Relaxed structures from a DFT study of interstitial O near the interface of Al2O3 on cation-terminated In0.5Ga0.5As(001)

They can include metastable forms and reference structures, such as a clean host or a free molecule. Learned potentials proposed many of the starting structures, and made any amorphous part.

A periodic cell (Al58As48Ga28H2In28O99, charge +1, net moment 1 μB), relaxed in r2SCAN:
263
Lattice="11.849 0 0 0 11.7451 0 0.4268 0.5867 31.418" pbc="T T T"
In 0.446 0.13 0.027
Ga 9.105 3.155 0.093
O 7.908 10.657 0.097
Ga 2.646 3.332 0.211
In 11.456 6.628 0.252
In 6.142 0.09 0.431
Ga 8.997 9.33 0.804
Ga 2.925 9.199 0.851
As 4.366 4.78 1.48
As 10.268 4.747 1.646
As 7.65 1.836 1.657
As 7.532 7.546 1.678
As 1.637 1.697 1.796
As 1.553 7.505 1.829
As 10.553 10.814 1.896
As 4.437 10.666 2.002
In 5.906 3.307 3.028
In 11.875 3.235 3.127
Ga 9.016 0.4 3.231
Ga 3.106 6.111 3.173
Ga 8.898 6.183 3.157
Ga 2.949 0.362 3.34
In 6.032 9.007 3.281
In 0.089 9.147 3.32
As 4.385 1.844 4.626
As 1.688 4.658 4.618
As 7.495 4.776 4.561
As 10.29 1.869 4.739
As 4.345 7.633 4.708
As 10.304 7.598 4.668
As 7.666 10.566 4.663
As 1.679 10.585 4.805
In 5.916 0.265 6.005
Ga 8.888 3.429 6.026
Ga 3.022 3.236 6.145
In 0.097 6.141 6.111
In 11.851 0.323 6.21
In 5.972 6.184 6.157
Ga 3.042 9.109 6.223
Ga 8.994 9.083 6.173
As 7.357 2.02 7.304
As 1.696 1.746 7.629
As 4.417 4.668 7.623
As 10.334 4.684 7.604
As 1.738 7.541 7.622
As 7.616 7.613 7.625
As 4.455 10.564 7.638
As 10.474 10.387 7.666
O 8.6 0.904 7.841
Ga 3.062 0.276 9.098
In 11.908 3.182 9.101
Ga 3.076 6.109 9.106
Ga 9.002 6.156 9.088
In 0.179 8.956 9.141
In 6.029 9.075 9.119
In 5.985 3.259 9.171
Ga 9.223 11.752 9.295
As 4.435 1.715 10.588
As 1.68 4.67 10.554
As 7.675 4.681 10.58
As 10.376 7.548 10.61
As 4.454 7.556 10.573
As 1.708 10.53 10.562
As 7.64 10.461 10.648
As 10.414 1.69 10.655
Ga 3.05 3.217 12.012
Ga 3.046 9.027 11.991
In 12.004 0.228 12.136
In 6.082 0.29 12.064
Ga 9.029 3.208 12.057
In 6.077 6.134 12.096
In 11.973 6.106 12.119
Ga 8.995 8.988 12.093
As 4.436 10.482 13.376
As 1.711 1.805 13.518
As 7.662 1.797 13.515
As 4.441 4.641 13.492
As 10.356 10.456 13.522
As 10.396 4.614 13.583
As 7.687 7.546 13.619
As 1.702 7.629 13.559
Ga 3.123 12 14.777
In 6.019 9.12 14.926
Ga 9.028 12.018 14.912
In 5.995 3.189 15.03
Ga 3.085 6.111 14.951
In 11.964 3.189 15.145
Ga 9.054 6.041 15.108
In 11.842 8.969 15.1
As 1.64 10.696 16.214
As 4.532 1.466 16.35
As 7.484 10.762 16.311
As 4.524 7.55 16.399
As 10.399 1.555 16.518
As 7.67 4.528 16.548
As 1.796 4.706 16.497
As 10.408 7.426 16.708
Ga 2.93 9.053 17.424
Ga 8.786 9.117 17.513
Ga 3.093 2.907 17.64
In 6.45 6.441 17.811
In 0.464 0.465 18.047
Ga 8.907 2.808 18.019
O 1.543 8.012 18.148
In 6.105 0.397 18.31
In 0.533 6.19 18.328
O 7.401 8.171 18.393
O 1.639 2.126 18.584
O 7.875 1.493 18.929
O 4.361 3.342 18.94
H 9.683 3.701 19.019
O 2.833 10.033 19.089
O 8.768 10.182 19.121
O 3.381 6.031 19.506
O 4.346 0.713 19.596
Al 1.369 8.995 19.588
O 5.751 10.269 19.663
O 0.756 4.629 19.769
Al 4.595 4.85 19.787
O 6.087 5.842 19.794
Al 7.245 9.311 19.762
O 11.514 9.342 19.818
O 11.694 11.766 19.972
Al 1.177 2.958 20.073
Al 10.216 10.657 20.132
Al 4.06 10.8 20.149
O 11.825 6.968 20.468
Al 4.402 2.256 20.579
Al 8.042 1.484 20.753
O 11.488 2.511 20.808
O 6.301 2.212 20.89
O 2.29 8.331 20.944
Al 3.125 6.825 20.995
O 9.604 0.501 21.114
O 2.629 2.938 21.085
O 7.222 8.225 21.192
Al 0.492 5.521 21.255
Al 11.032 8.349 21.331
O 4.782 4.034 21.371
Al 6.228 6.728 21.363
O 9.619 9.552 21.41
O 8.593 3.109 21.492
Al 11.45 0.864 21.647
O 3.223 10.625 21.797
Al 10.322 3.296 21.933
Al 6.735 3.7 21.904
O 7.37 11.93 21.913
O 2.157 5.672 21.993
O 4.579 6.941 21.981
O 4.333 1.203 22.167
O 10.988 4.917 22.229
O 1.28 0.932 22.384
Al 3.1 4.086 22.436
O 6.956 5.448 22.354
O 9.922 7.398 22.46
Al 8.523 8.564 22.493
O 0.364 9.065 22.512
Al 2.183 9.257 22.466
Al 6.012 1.093 22.608
Al 9.003 11.501 22.808
Al 2.902 12.11 22.818
O 10.885 11.452 23.036
O 11.04 2.315 23.23
O 6.543 2.706 23.352
Al 10.306 6.038 23.484
O 1.631 3.756 23.6
O 2.906 8.107 23.63
O 4.187 4.757 23.693
O 8.574 9.973 23.667
Al 1.078 2.066 23.79
Al 3.83 6.565 23.8
O 7.626 7.696 23.823
Al 11.831 10.231 23.814
O 8.853 1.185 23.939
Al 7.298 5.996 24.041
O 1.818 10.342 24.062
O 8.976 5.184 24.232
O 6.191 0.468 24.371
O 2.825 1.298 24.352
O 11.78 6.37 24.431
Al 7.348 1.789 24.602
Al 1.209 5.116 24.722
O 5.306 6.811 24.73
Al 10.339 1.678 24.881
Al 8.191 8.945 25.092
Al 2.425 8.989 25.093
O 12.116 1.459 25.227
Al 5.065 4.659 25.238
O 6.826 4.79 25.246
O 2.657 5.948 25.248
O 11.041 9.558 25.23
O 6.37 9.548 25.383
O 9.488 7.569 25.548
Al 8.56 4.145 25.7
Al 11.423 7.776 25.698
O 10.257 3.358 25.764
Al 6.091 11.227 25.843
Al 3.714 1.471 25.879
Al 5.414 8.163 25.886
O 4.652 3.032 25.962
O 7.847 2.527 26.072
O 1.265 8.32 26.209
O 3.749 8.763 26.215
O 9.767 0.499 26.25
O 1.057 4.31 26.303
O 4.587 11.807 26.535
O 8.604 9.704 26.692
Al 10.3 10.51 26.689
Al 0.756 1.055 26.837
O 4.556 5.365 26.904
Al 2.641 5.113 27.015
O 11.157 6.572 27.043
Al 9.393 6.653 27.05
O 2.411 1.499 27.117
Al 11.435 3.671 27.072
O 6.587 7.478 27.077
O 12.111 11.181 27.056
O 6.959 12.053 27.194
Al 8.476 1.268 27.344
O 8.753 5.036 27.251
Al 2.612 8.102 27.594
Al 4.88 3.667 27.731
O 11.564 2.079 27.862
O 1.934 6.457 27.98
Al 7.641 8.836 28.03
Al 5.616 6.336 28.121
O 3.125 3.818 28.207
O 10.829 9.454 28.202
Al 5.421 12.107 28.339
Al 12.122 6.21 28.439
O 4.176 7.566 28.407
O 6.07 9.719 28.438
O 4.93 2.096 28.466
O 8.848 2.654 28.541
O 6.295 4.613 28.471
O 8.875 7.464 28.463
Al 12.211 10.426 28.616
Al 3.095 1.962 28.748
Al 8.04 4.212 28.711
O 11.75 4.501 28.672
O 1.96 9.531 28.691
O 9.241 12.036 28.782
O 3.717 11.909 29.138
Al 10.525 1.445 29.202
Al 5.199 8.575 29.424
Al 10.002 8.479 29.451
O 8.441 9.498 29.528
O 6.196 7.124 29.735
O 11.437 7.184 29.672
O 11.732 11.788 29.709
Al 3.025 10.483 29.756
Al 8.075 11.163 29.759
O 6.52 12.033 29.817
O 1.731 2.147 29.91
Al 0.636 3.545 30
O 8.335 4.752 30.428
O 10.892 2.691 30.566
O 4.183 9.392 30.582
H 4.134 3.263 30.691
O 1.478 4.675 31.044
O 10.49 8.843 31.166
O 2.142 10.802 31.247
In 6.963 6.232 31.414

A periodic cell (Al58As48Ga28H2In28O99, charge +2), relaxed in r2SCAN:
263
Lattice="11.849 0 0 0 11.7451 0 0.4268 0.5867 31.418" pbc="T T T"
In 0.452 0.134 0.009
Ga 9.108 3.149 0.08
O 7.882 10.63 0.105
Ga 2.643 3.33 0.2
In 11.455 6.626 0.245
In 6.135 0.093 0.419
Ga 2.918 9.201 0.84
Ga 8.985 9.31 0.801
As 4.37 4.777 1.487
As 7.647 1.836 1.647
As 10.255 4.751 1.64
As 7.535 7.51 1.697
As 1.65 1.693 1.796
As 1.55 7.505 1.824
As 10.548 10.813 1.876
As 4.424 10.678 1.988
In 5.914 3.308 3.034
In 11.882 3.256 3.088
Ga 9.014 0.402 3.208
Ga 3.104 6.117 3.168
Ga 8.885 6.142 3.197
In 6.006 8.998 3.237
In 0.08 9.149 3.304
Ga 2.964 0.376 3.351
As 1.675 4.666 4.603
As 7.519 4.697 4.634
As 7.652 10.552 4.606
As 4.41 1.847 4.651
As 10.317 1.869 4.702
As 4.34 7.643 4.7
As 10.297 7.604 4.667
As 1.689 10.575 4.791
In 5.946 0.238 6.01
Ga 3.011 3.257 6.135
Ga 8.955 3.349 6.116
In 0.099 6.159 6.109
In 5.974 6.193 6.14
Ga 8.961 9.095 6.14
In 11.891 0.347 6.164
Ga 3.041 9.116 6.234
As 7.284 2.041 7.364
As 1.706 1.756 7.62
As 10.365 4.695 7.625
As 4.298 4.798 7.589
As 1.653 7.633 7.637
As 7.614 7.621 7.612
As 4.464 10.567 7.642
As 10.329 10.557 7.614
O 7.849 1.229 8.824
Ga 3.064 0.295 9.103
In 11.94 3.199 9.117
In 5.859 3.389 9.091
Ga 2.992 6.206 9.124
Ga 8.992 6.168 9.092
In 6.038 9.086 9.134
In 11.9 9.099 9.104
Ga 9.146 11.815 9.365
As 4.453 1.746 10.547
As 7.653 4.663 10.526
As 1.7 10.537 10.542
As 1.687 4.69 10.567
As 4.453 7.572 10.573
As 10.379 7.566 10.592
As 10.476 1.685 10.666
As 7.673 10.384 10.704
In 6.108 0.306 12.008
Ga 3.068 3.22 12.01
Ga 9.027 3.199 12.014
Ga 3.039 9.04 11.991
In 6.086 6.125 12.077
In 11.967 6.126 12.121
Ga 9.002 8.942 12.149
In 0.182 11.971 12.164
As 4.45 10.506 13.341
As 1.738 1.812 13.522
As 7.678 1.79 13.487
As 4.458 4.64 13.485
As 10.376 10.441 13.53
As 10.387 4.614 13.555
As 7.686 7.504 13.64
As 1.711 7.63 13.557
Ga 3.147 12.003 14.784
In 6.014 9.127 14.906
Ga 9.038 12.018 14.908
In 6.017 3.185 15.019
Ga 3.096 6.109 14.954
In 11.962 3.198 15.134
Ga 9.062 6.019 15.132
In 11.855 8.965 15.12
As 1.657 10.698 16.209
As 4.556 1.47 16.346
As 7.487 10.758 16.292
As 4.534 7.554 16.388
As 10.409 1.556 16.506
As 1.801 4.701 16.487
As 7.677 4.512 16.559
As 10.419 7.417 16.713
Ga 2.942 9.053 17.427
Ga 8.79 9.115 17.512
Ga 3.101 2.902 17.645
In 6.454 6.439 17.813
In 0.473 0.461 18.049
Ga 8.918 2.795 18.028
O 1.548 8.016 18.139
In 6.111 0.397 18.329
In 0.555 6.188 18.346
O 7.405 8.171 18.385
O 1.645 2.125 18.578
O 7.886 1.48 18.928
O 4.368 3.341 18.934
H 9.704 3.689 19.017
O 2.841 10.031 19.085
O 8.772 10.184 19.109
O 3.378 6.026 19.5
O 4.345 0.712 19.588
Al 1.374 8.995 19.586
O 5.762 10.275 19.655
O 0.762 4.621 19.768
Al 4.595 4.847 19.787
O 6.085 5.841 19.787
Al 7.253 9.309 19.762
O 11.518 9.338 19.811
O 11.697 11.765 19.965
Al 1.181 2.95 20.075
Al 10.219 10.654 20.13
Al 4.064 10.8 20.15
O 11.832 6.96 20.46
Al 4.407 2.252 20.582
Al 8.047 1.477 20.757
O 11.49 2.506 20.803
O 6.306 2.205 20.881
O 2.295 8.326 20.936
Al 3.127 6.82 20.992
O 9.608 0.493 21.111
O 2.636 2.932 21.081
O 7.223 8.22 21.186
Al 0.496 5.514 21.257
Al 11.035 8.342 21.325
O 4.786 4.027 21.367
Al 6.231 6.723 21.362
O 9.618 9.541 21.396
O 8.597 3.103 21.488
Al 11.451 0.862 21.651
O 3.227 10.618 21.791
Al 10.325 3.292 21.931
Al 6.739 3.692 21.901
O 7.373 11.923 21.912
O 2.16 5.666 21.989
O 4.582 6.934 21.975
O 4.337 1.191 22.162
O 10.991 4.912 22.227
O 6.96 5.441 22.348
O 1.285 0.927 22.38
Al 3.102 4.08 22.436
O 9.927 7.392 22.454
Al 8.527 8.556 22.489
O 0.367 9.059 22.505
Al 2.186 9.251 22.461
Al 6.015 1.083 22.611
Al 9.006 11.496 22.809
Al 2.904 12.101 22.818
O 10.887 11.444 23.031
O 11.042 2.304 23.223
O 6.547 2.696 23.348
Al 10.308 6.034 23.482
O 1.632 3.751 23.596
O 2.91 8.101 23.625
O 4.191 4.751 23.69
O 8.579 9.965 23.661
Al 1.083 2.06 23.788
Al 3.833 6.559 23.798
O 7.628 7.689 23.817
Al 11.836 10.224 23.809
O 8.855 1.178 23.94
Al 7.301 5.989 24.036
O 1.823 10.338 24.054
O 8.978 5.177 24.226
O 2.829 1.294 24.349
O 6.193 0.462 24.371
O 11.784 6.366 24.427
Al 7.35 1.784 24.603
Al 1.212 5.111 24.719
O 5.31 6.803 24.726
Al 10.341 1.673 24.88
Al 8.195 8.939 25.088
Al 2.43 8.985 25.088
O 12.119 1.455 25.224
Al 5.068 4.655 25.236
O 6.83 4.783 25.241
O 2.661 5.942 25.245
O 11.045 9.552 25.226
O 6.375 9.542 25.38
O 9.491 7.562 25.54
Al 8.564 4.139 25.695
Al 11.429 7.772 25.691
O 10.26 3.352 25.759
Al 6.093 11.22 25.843
Al 3.717 1.467 25.875
Al 5.418 8.156 25.881
O 4.654 3.028 25.961
O 7.849 2.522 26.074
O 1.27 8.316 26.203
O 3.754 8.758 26.21
O 9.771 0.495 26.254
O 1.06 4.307 26.301
O 4.589 11.804 26.536
O 8.609 9.697 26.689
Al 10.304 10.503 26.684
Al 0.758 1.052 26.834
O 4.559 5.361 26.902
Al 2.644 5.109 27.011
Al 9.396 6.649 27.043
O 11.16 6.571 27.037
O 2.413 1.497 27.114
Al 11.437 3.67 27.068
O 6.588 7.474 27.077
O 12.114 11.177 27.051
O 8.758 5.03 27.245
O 6.96 12.047 27.194
Al 8.477 1.26 27.343
Al 2.617 8.099 27.588
Al 4.883 3.666 27.729
O 11.571 2.079 27.863
O 1.939 6.454 27.978
Al 7.646 8.829 28.026
Al 5.617 6.333 28.118
O 3.126 3.816 28.208
O 10.832 9.452 28.201
Al 5.421 12.108 28.334
Al 12.126 6.21 28.431
O 4.18 7.565 28.406
O 6.079 9.716 28.445
O 4.933 2.096 28.468
O 8.862 2.65 28.542
O 6.3 4.61 28.47
O 8.879 7.456 28.458
Al 12.214 10.424 28.61
Al 3.098 1.961 28.742
Al 8.045 4.207 28.702
O 11.751 4.502 28.669
O 1.963 9.528 28.685
O 9.235 12.031 28.79
O 3.718 11.91 29.138
Al 10.518 1.448 29.193
Al 10.005 8.473 29.445
Al 5.202 8.572 29.424
O 8.446 9.488 29.529
O 6.195 7.118 29.737
O 11.443 7.183 29.668
Al 3.026 10.481 29.746
O 11.733 11.79 29.701
Al 8.068 11.15 29.757
O 6.52 12.033 29.814
O 1.742 2.153 29.917
Al 0.637 3.546 29.993
O 8.338 4.746 30.423
O 10.896 2.689 30.566
O 4.184 9.392 30.581
H 4.15 3.286 30.688
O 1.471 4.672 31.054
O 10.483 8.829 31.169
O 2.136 10.799 31.237
In 6.969 6.219 31.403

A periodic cell (Al58As48Ga28H2In28O99, charge +2), relaxed in r2SCAN:
263
Lattice="11.849 0 0 0 11.7451 0 0.4268 0.5867 31.418" pbc="T T T"
In 0.443 0.137 0.011
Ga 9.105 3.158 0.087
O 7.901 10.664 0.093
Ga 2.634 3.334 0.2
In 11.46 6.631 0.245
In 6.137 0.098 0.422
Ga 2.925 9.207 0.847
Ga 8.993 9.337 0.787
As 4.358 4.785 1.478
As 10.263 4.757 1.645
As 7.644 1.842 1.655
As 7.529 7.553 1.673
As 1.632 1.702 1.803
As 1.55 7.513 1.829
As 10.547 10.825 1.895
As 4.434 10.677 2.002
In 5.9 3.314 3.022
In 11.864 3.246 3.123
Ga 9.008 0.412 3.227
Ga 3.101 6.119 3.17
Ga 8.896 6.198 3.154
Ga 2.941 0.365 3.341
In 6.03 9.018 3.273
In 0.085 9.157 3.312
As 4.383 1.849 4.625
As 1.685 4.66 4.615
As 7.496 4.779 4.556
As 10.288 1.874 4.738
As 4.345 7.64 4.702
As 10.303 7.608 4.666
As 7.667 10.572 4.66
As 1.677 10.586 4.808
In 5.91 0.269 6
Ga 8.89 3.443 6.025
Ga 3.017 3.243 6.144
In 0.093 6.149 6.105
In 11.844 0.33 6.21
In 5.969 6.193 6.151
Ga 3.042 9.114 6.226
Ga 8.993 9.094 6.173
As 7.361 2.022 7.296
As 1.701 1.743 7.625
As 4.418 4.673 7.617
As 10.34 4.687 7.603
As 1.742 7.539 7.617
As 7.621 7.612 7.619
As 4.46 10.564 7.636
As 10.477 10.388 7.666
O 8.601 0.909 7.84
Ga 3.063 0.281 9.103
In 11.909 3.183 9.098
Ga 3.075 6.114 9.111
Ga 9.002 6.161 9.091
In 0.179 8.957 9.139
In 6.031 9.077 9.118
In 5.981 3.266 9.165
Ga 9.225 11.757 9.295
As 1.686 4.663 10.55
As 4.445 1.713 10.583
As 7.682 4.675 10.573
As 10.386 7.543 10.608
As 4.464 7.553 10.57
As 1.716 10.523 10.556
As 7.649 10.454 10.644
As 10.424 1.685 10.652
Ga 3.056 3.217 12.016
Ga 3.05 9.025 11.996
In 6.086 0.286 12.066
Ga 9.037 3.209 12.058
In 6.082 6.13 12.098
In 11.977 6.101 12.124
Ga 9.001 8.987 12.099
In 12.008 11.968 12.14
As 4.445 10.476 13.374
As 1.721 1.798 13.514
As 7.673 1.79 13.509
As 4.451 4.635 13.492
As 10.368 10.447 13.523
As 10.405 4.608 13.583
As 7.699 7.536 13.615
As 1.712 7.62 13.557
Ga 3.133 11.996 14.784
In 6.023 9.112 14.929
Ga 9.035 12.016 14.917
In 6.008 3.186 15.034
Ga 3.094 6.106 14.961
Ga 9.065 6.039 15.119
In 11.85 8.961 15.109
In 11.969 3.181 15.152
As 1.647 10.692 16.212
As 4.544 1.464 16.348
As 7.486 10.758 16.303
As 4.531 7.544 16.402
As 10.407 1.547 16.52
As 1.802 4.697 16.495
As 7.681 4.524 16.55
As 10.418 7.423 16.714
Ga 2.938 9.051 17.43
Ga 8.791 9.118 17.52
Ga 3.098 2.899 17.65
In 6.459 6.436 17.821
Ga 8.915 2.798 18.028
In 0.473 0.455 18.059
O 1.544 8.015 18.143
In 6.106 0.397 18.331
In 0.555 6.186 18.347
O 7.404 8.172 18.391
O 1.64 2.123 18.584
O 7.879 1.487 18.929
O 4.365 3.341 18.939
H 9.695 3.697 19.017
O 2.834 10.033 19.087
O 8.768 10.187 19.117
O 3.373 6.028 19.504
O 4.34 0.714 19.592
Al 1.367 8.995 19.589
O 5.755 10.275 19.657
O 0.757 4.622 19.773
Al 4.591 4.849 19.791
O 6.082 5.842 19.794
Al 7.249 9.312 19.766
O 11.511 9.338 19.811
O 11.696 11.763 19.976
Al 1.177 2.951 20.079
Al 10.215 10.657 20.136
Al 4.058 10.801 20.153
O 11.829 6.963 20.463
Al 4.402 2.254 20.586
Al 8.042 1.48 20.759
O 11.484 2.508 20.805
O 6.301 2.208 20.886
O 2.29 8.329 20.94
Al 3.123 6.823 20.996
O 9.603 0.497 21.114
O 2.631 2.935 21.085
O 7.219 8.223 21.191
Al 0.492 5.516 21.26
Al 11.03 8.345 21.328
O 4.781 4.03 21.372
Al 6.226 6.726 21.367
O 9.615 9.545 21.403
O 8.592 3.107 21.49
Al 11.447 0.865 21.656
O 3.221 10.622 21.794
Al 10.32 3.295 21.933
Al 6.734 3.697 21.904
O 7.368 11.926 21.914
O 2.156 5.669 21.993
O 4.577 6.938 21.98
O 4.332 1.194 22.166
O 10.987 4.914 22.23
O 1.28 0.931 22.385
Al 3.098 4.084 22.439
O 6.955 5.445 22.353
O 9.922 7.395 22.457
Al 8.523 8.56 22.494
O 0.362 9.064 22.507
Al 2.181 9.254 22.465
Al 6.011 1.087 22.613
Al 9 11.5 22.813
Al 2.899 12.104 22.822
O 10.882 11.449 23.037
O 11.038 2.308 23.226
O 6.541 2.701 23.351
Al 10.303 6.037 23.485
O 1.628 3.755 23.6
O 2.904 8.104 23.629
O 4.186 4.755 23.694
O 8.574 9.97 23.666
Al 1.08 2.064 23.792
Al 3.827 6.563 23.802
O 7.623 7.693 23.821
Al 11.83 10.228 23.812
O 8.849 1.185 23.941
Al 7.297 5.994 24.04
O 1.818 10.341 24.057
O 8.973 5.181 24.231
O 6.189 0.466 24.374
O 2.825 1.298 24.353
O 11.779 6.37 24.431
Al 7.345 1.789 24.605
Al 1.208 5.116 24.723
O 5.304 6.807 24.731
Al 10.337 1.677 24.881
Al 8.189 8.943 25.092
Al 2.425 8.988 25.092
O 12.114 1.462 25.228
Al 5.063 4.66 25.24
O 6.825 4.788 25.246
O 2.656 5.946 25.25
O 11.04 9.557 25.229
O 6.369 9.547 25.384
O 9.485 7.568 25.545
Al 8.559 4.144 25.698
Al 11.422 7.776 25.696
O 10.255 3.356 25.762
Al 6.088 11.225 25.846
Al 3.711 1.472 25.88
Al 5.412 8.161 25.884
O 4.648 3.033 25.966
O 7.843 2.526 26.077
O 1.265 8.321 26.209
O 3.748 8.763 26.215
O 9.765 0.499 26.251
O 1.055 4.311 26.304
O 4.584 11.809 26.539
O 8.603 9.702 26.693
Al 10.298 10.509 26.687
Al 0.753 1.057 26.837
O 4.553 5.365 26.908
Al 2.638 5.114 27.016
O 11.154 6.575 27.041
Al 9.39 6.653 27.047
O 2.408 1.502 27.118
Al 11.432 3.673 27.07
O 6.583 7.479 27.08
O 12.107 11.183 27.056
O 6.955 12.052 27.197
Al 8.472 1.265 27.341
O 8.753 5.033 27.25
Al 2.61 8.104 27.593
Al 4.877 3.67 27.734
O 11.565 2.083 27.867
O 1.933 6.458 27.982
Al 7.641 8.834 28.03
Al 5.612 6.337 28.122
O 3.121 3.82 28.213
O 10.827 9.455 28.202
Al 5.414 12.112 28.336
Al 12.12 6.213 28.434
O 4.174 7.571 28.41
O 6.075 9.722 28.447
O 4.927 2.1 28.472
O 8.856 2.652 28.546
O 6.295 4.614 28.475
O 8.873 7.462 28.463
Al 12.207 10.428 28.614
Al 3.093 1.965 28.747
Al 8.04 4.211 28.707
O 11.744 4.505 28.671
O 1.956 9.533 28.693
O 9.233 12.033 28.78
O 3.711 11.914 29.141
Al 10.508 1.455 29.195
Al 10.001 8.478 29.448
Al 5.197 8.578 29.426
O 8.441 9.494 29.535
O 6.191 7.125 29.738
O 11.435 7.184 29.671
O 11.723 11.792 29.707
Al 3.02 10.486 29.754
Al 8.064 11.159 29.751
O 6.513 12.036 29.817
O 1.734 2.155 29.922
Al 0.629 3.549 29.994
O 8.334 4.752 30.429
O 10.889 2.693 30.57
O 4.18 9.398 30.584
H 4.138 3.274 30.696
O 1.465 4.678 31.05
O 10.491 8.843 31.168
O 2.139 10.809 31.25
In 6.964 6.23 31.405
